Computed values

We ran PET-MAD, in a cluster expansion on structures that the potential relaxed and DFT didn't on spinel Mg₂GeO₄ (pair: Ge Mg) and found that its order–disorder temperature TOD from a cluster expansion (CE) of ML-potential energies is 3740 K, its temperature of complete disorder from a cluster expansion fitted to a machine-learned potential is 3830 K, its fraction of antisite defects at 1000 K (ML potential cluster expansion) is 0.0 % and its ordering energy ΔE_ord (CE trained on ML potential energies) is 135 meV/atom.